PBE predicts that a neutral Si-on-Ir antisite in IrCo3Si4 (space group R3) (32-atom cell) has an avg. 1NN radial relaxation around the defect (+ outward, − inward) of -0.050 angstrom and a displacement d_max of the most displaced host atom of 0.206 angstrom.

PBEsol gives cadmium substituting for zinc in Li₄Zn₄As₃P (space group P-43m) (1/8 substitution) a substitution energy E_sub of 0.27 eV.

PBEsol gives GeSnSi4N8 (space group Pm) an average bond length from Si to its 4 closest atoms of 1.769 angstrom and an average bond length from Sn to its 4 closest atoms of 1.967 angstrom.

PBEsol predicts that HfMoP(10-10) (space group P-62m) (17.8 Å thick film) has an average nearest-neighbor distance of 2.540 angstrom, a film thickness (nucleus to nucleus) of 16.32 angstrom and a shortest nearest-neighbor distance of 2.400 angstrom.

PBEsol gives In substituting for Ga in CuAu-ordered GaAlAs2 (space group P-4m2) (1 in 8) a substitution energy E_sub of 0.30 eV.

PET-MAD-S 1.6 (machine-learned potential) gives FeSi-type osmium monosilicide(001) (7.1 Å thick film) a surface energy σ of 3.00 J m⁻².

PBEsol gives a sheet of HfSeTe (under +2% of biaxial strain in its plane) a cell parameter a of 3.867 angstrom and a vertical distance between the top and bottom atoms of 3.278 angstrom.

r2SCAN gives a neutral vacant titanium site in A15 Ti₃Hg (supercell size: 32 atoms) a mean density of states in a window of roughly ±0.4 eV centred on EF of 1.123 states/eV per atom.

PET-OMAD-S+D3(BJ) (machine-learned potential) predicts that CdZnSeTe (space group P3m1) has an average volume per atom of 27.1 A^3/atom.

PBE+D3(BJ) predicts that a 2D sheet of InGaSeTe (space group R3m) (3L) has a directionally averaged hole effective mass (harmonic mean) of 1.185 m_e.

MACE-MPA-0 (machine-learned potential) gives the (010) surface of Ga3AsSb2 (space group Imm2) (6.4 Å film) a surface energy σ of 0.40 J m⁻².

HSE03 predicts that SnGeSeTe(11-20) (space group R3m) (8.3 Å thick film) has a theoretical minimum direct band gap of 0.980 eV.

PBE predicts that BaCaAl2Ga6 (space group C222) has a mean density of states in a window of roughly ±0.4 eV centred on EF of 0.279 states/eV per atom.

PBE predicts that antimony substituting for selenium (site 4 of 5) in W₃MoS₃Se₅ (space group P3m1) (1/15 substitution) (remark: doubtful: it includes the strain energy of another functional's geometry) has a substitution energy E_sub of 2.27 eV.

WC predicts that body-centered tetragonal zinc monoxide(100) (8.3 Å thick film) has an E_vac − E_CBM of 4.47 eV. Experimentally, ZnO (hexagonal, P63mc) has an electron affinity of 4.57 eV.

HSEsol predicts that a 2D sheet of sodium tetrachlorobismuthate (space group C2/m) (2L) has an E_vac − E_CBM of 4.67 eV.

PBE gives a 2D sheet of TiSnSe₄ (space group P2/m) (4L) a work function of 5.70 eV.

PBE predicts that BaNiS₂(100) (space group P4/nmm) (6.6 Å thick film) has a mean density of states in a window of roughly ±0.2 eV centred on EF of 0.767 states/eV per atom.

LDA gives Sc₄AlInN₆ (space group Pm) an average volume per atom of 10.7 A^3/atom.

PBE predicts that the (100) surface of GeSiO4 (space group Cmmm) (9.2 Å film) has an E_vac − E_CBM of 5.42 eV.

PBE predicts that a neutral Ga vacancy (site 2 of 2) in In3Ga2As5 (space group Cm) (30-atom cell) has a theoretical energy gap between occupied and unoccupied states of 0.000 eV.

r2SCAN+rVV10 predicts that a sheet of HfTaS2Te2 (space group P2/m) (1 layer) has a mean density of states in a window of roughly ±0.2 eV centred on EF of 0.510 states/eV per atom.

PET-MAD-S 1.6 (machine-learned potential) predicts that rock-salt NaCl(001) (14.0 Å thick film) has a surface energy σ of 0.20 J m⁻². Experiment gives the (001) surface of NaCl (Fm-3m) a surface energy of 0.3 J/m² ((001) face, extrapolated to 0 K, cleavage or contact angle).

MACE-MPA-0 (machine-learned potential) predicts that ScInO3 (space group R32) has an average volume per atom of 12.6 A^3/atom.